a learned potential, quasi-harmonic to first order, on a structure that the potential relaxed and DFT didn't predicts that SnNi4MnMgGe (F-43m, no. 216) has an average linear thermal expansion coefficient at 300 K (machine-learning potential) of 16.4 ×10⁻⁶ K⁻¹, an average coefficient of linear thermal expansion between 300 and 1000 K from a machine-learned interatomic potential of 17.0 ×10⁻⁶ K⁻¹, an average Grüneisen parameter at 300 K from a machine-learning potential of 2.25, a thermal pressure coefficient at 300 K from a machine-learning potential of 6.64 MPa/K, an α_a(300 K) from a machine-learned interatomic potential of 16.4 ×10⁻⁶ K⁻¹ and a linear thermal expansivity parallel to b at T = 300 K (machine-learned force field) of 16.4 ×10⁻⁶ K⁻¹.
a learned potential, quasi-harmonic to first order, on a structure that the potential relaxed and DFT didn't gives NiMn5N5 (P4/mmm) an average linear thermal expansion coefficient at 300 K (machine-learning potential) of 12.8 ×10⁻⁶ K⁻¹, an average coefficient of linear thermal expansion between 300 and 1000 K from a machine-learned interatomic potential of 14.9 ×10⁻⁶ K⁻¹, an average Grüneisen parameter at 300 K from a machine-learning potential of 1.67, a thermal pressure coefficient at 300 K from a machine-learning potential of 5.92 MPa/K, an α_a(300 K) from a machine-learned interatomic potential of 14.7 ×10⁻⁶ K⁻¹ and a linear thermal expansivity parallel to b at T = 300 K (machine-learned force field) of 14.7 ×10⁻⁶ K⁻¹.
a learned potential, quasi-harmonic to first order, on a structure that the potential relaxed and DFT didn't gives Ga6Ca4O13 (I-43m, no. 217) an average linear thermal expansion coefficient at 300 K (machine-learning potential) of -0.7 ×10⁻⁶ K⁻¹, an average coefficient of linear thermal expansion between 300 and 1000 K from a machine-learned interatomic potential of 0.7 ×10⁻⁶ K⁻¹, an average Grüneisen parameter at 300 K from a machine-learning potential of -0.10, a thermal pressure coefficient at 300 K from a machine-learning potential of -0.20 MPa/K, an α_a(300 K) from a machine-learned interatomic potential of -0.7 ×10⁻⁶ K⁻¹ and a linear thermal expansivity parallel to b at T = 300 K (machine-learned force field) of -0.7 ×10⁻⁶ K⁻¹.
a learned potential, quasi-harmonic to first order, on a structure that the potential relaxed and DFT didn't gives Cu4Cd2Zn (R-3) an average linear thermal expansion coefficient at 300 K (machine-learning potential) of 19.5 ×10⁻⁶ K⁻¹, an average Grüneisen parameter at 300 K from a machine-learning potential of 2.20, a thermal pressure coefficient at 300 K from a machine-learning potential of 6.03 MPa/K, an α_a(300 K) from a machine-learned interatomic potential of 19.5 ×10⁻⁶ K⁻¹, a linear thermal expansivity parallel to b at T = 300 K (machine-learned force field) of 19.5 ×10⁻⁶ K⁻¹ and a linear thermal expansion coefficient α_c at 300 K calculated with a machine learning interatomic potential of 19.4 ×10⁻⁶ K⁻¹.
a learned potential, quasi-harmonic to first order, on a structure that the potential relaxed and DFT didn't gives PON (I-43m, no. 217) an average linear thermal expansion coefficient at 300 K (machine-learning potential) of 2.9 ×10⁻⁶ K⁻¹, an average coefficient of linear thermal expansion between 300 and 1000 K from a machine-learned interatomic potential of 4.9 ×10⁻⁶ K⁻¹, an average Grüneisen parameter at 300 K from a machine-learning potential of 0.10, a thermal pressure coefficient at 300 K from a machine-learning potential of 0.12 MPa/K, an α_a(300 K) from a machine-learned interatomic potential of 2.9 ×10⁻⁶ K⁻¹ and a linear thermal expansivity parallel to b at T = 300 K (machine-learned force field) of 2.9 ×10⁻⁶ K⁻¹.
a learned potential, quasi-harmonic to first order, on a structure that the potential relaxed and DFT didn't gives CuTi2B3 (Cmcm, no. 63) an average linear thermal expansion coefficient at 300 K (machine-learning potential) of 6.7 ×10⁻⁶ K⁻¹, an average coefficient of linear thermal expansion between 300 and 1000 K from a machine-learned interatomic potential of 8.4 ×10⁻⁶ K⁻¹, an average Grüneisen parameter at 300 K from a machine-learning potential of 1.46, a thermal pressure coefficient at 300 K from a machine-learning potential of 4.22 MPa/K, an α_a(300 K) from a machine-learned interatomic potential of 7.9 ×10⁻⁶ K⁻¹ and a linear thermal expansivity parallel to b at T = 300 K (machine-learned force field) of 7.6 ×10⁻⁶ K⁻¹.
a learned potential, quasi-harmonic to first order, on a structure that the potential relaxed and DFT didn't gives HfB2O5 (P21/c, no. 14) an average linear thermal expansion coefficient at 300 K (machine-learning potential) of 3.8 ×10⁻⁶ K⁻¹, an average coefficient of linear thermal expansion between 300 and 1000 K from a machine-learned interatomic potential of 5.5 ×10⁻⁶ K⁻¹, an average Grüneisen parameter at 300 K from a machine-learning potential of 1.03 and a thermal pressure coefficient at 300 K from a machine-learning potential of 2.72 MPa/K.
a learned potential, quasi-harmonic to first order, on a structure that the potential relaxed and DFT didn't gives PdRuAs6 (Pn-3, no. 201) an average linear thermal expansion coefficient at 300 K (machine-learning potential) of 6.7 ×10⁻⁶ K⁻¹, an average coefficient of linear thermal expansion between 300 and 1000 K from a machine-learned interatomic potential of 7.2 ×10⁻⁶ K⁻¹, an average Grüneisen parameter at 300 K from a machine-learning potential of 1.29, a thermal pressure coefficient at 300 K from a machine-learning potential of 2.56 MPa/K, an α_a(300 K) from a machine-learned interatomic potential of 6.7 ×10⁻⁶ K⁻¹ and a linear thermal expansivity parallel to b at T = 300 K (machine-learned force field) of 6.7 ×10⁻⁶ K⁻¹.
a learned potential, quasi-harmonic to first order, on a structure that the potential relaxed and DFT didn't gives Ni6Li13Ge5O21F3 (Cm, no. 8) an average linear thermal expansion coefficient at 300 K (machine-learning potential) of 14.5 ×10⁻⁶ K⁻¹, an average coefficient of linear thermal expansion between 300 and 1000 K from a machine-learned interatomic potential of 17.1 ×10⁻⁶ K⁻¹, an average Grüneisen parameter at 300 K from a machine-learning potential of 1.51 and a thermal pressure coefficient at 300 K from a machine-learning potential of 5.47 MPa/K.
a learned potential, quasi-harmonic to first order, on a structure that the potential relaxed and DFT didn't gives Re6Pb4O19 (I23, no. 197) an average linear thermal expansion coefficient at 300 K (machine-learning potential) of 7.1 ×10⁻⁶ K⁻¹, an average coefficient of linear thermal expansion between 300 and 1000 K from a machine-learned interatomic potential of 8.1 ×10⁻⁶ K⁻¹, an average Grüneisen parameter at 300 K from a machine-learning potential of 1.14, a thermal pressure coefficient at 300 K from a machine-learning potential of 2.74 MPa/K, an α_a(300 K) from a machine-learned interatomic potential of 7.1 ×10⁻⁶ K⁻¹ and a linear thermal expansivity parallel to b at T = 300 K (machine-learned force field) of 7.1 ×10⁻⁶ K⁻¹.
a learned potential, quasi-harmonic to first order, on a structure that the potential relaxed and DFT didn't gives PbMg23Sr6 (Fm-3m, no. 225) an average linear thermal expansion coefficient at 300 K (machine-learning potential) of 20.9 ×10⁻⁶ K⁻¹, an average Grüneisen parameter at 300 K from a machine-learning potential of 1.27, a thermal pressure coefficient at 300 K from a machine-learning potential of 1.79 MPa/K, an α_a(300 K) from a machine-learned interatomic potential of 20.9 ×10⁻⁶ K⁻¹, a linear thermal expansivity parallel to b at T = 300 K (machine-learned force field) of 20.9 ×10⁻⁶ K⁻¹ and a linear thermal expansion coefficient α_c at 300 K calculated with a machine learning interatomic potential of 20.9 ×10⁻⁶ K⁻¹.
a learned potential, quasi-harmonic to first order, on a structure that the potential relaxed and DFT didn't gives Sc2SnS5 (C2/m) an average linear thermal expansion coefficient at 300 K (machine-learning potential) of 8.4 ×10⁻⁶ K⁻¹, an average coefficient of linear thermal expansion between 300 and 1000 K from a machine-learned interatomic potential of 9.1 ×10⁻⁶ K⁻¹, an average Grüneisen parameter at 300 K from a machine-learning potential of 0.63 and a thermal pressure coefficient at 300 K from a machine-learning potential of 1.05 MPa/K.
a learned potential, quasi-harmonic to first order, on a structure that the potential relaxed and DFT didn't predicts that LaPd3 (Pm-3m) has an average linear thermal expansion coefficient at 300 K (machine-learning potential) of 13.1 ×10⁻⁶ K⁻¹, an average coefficient of linear thermal expansion between 300 and 1000 K from a machine-learned interatomic potential of 13.4 ×10⁻⁶ K⁻¹, an average Grüneisen parameter at 300 K from a machine-learning potential of 2.19, a thermal pressure coefficient at 300 K from a machine-learning potential of 4.88 MPa/K, an α_a(300 K) from a machine-learned interatomic potential of 13.1 ×10⁻⁶ K⁻¹ and a linear thermal expansivity parallel to b at T = 300 K (machine-learned force field) of 13.1 ×10⁻⁶ K⁻¹.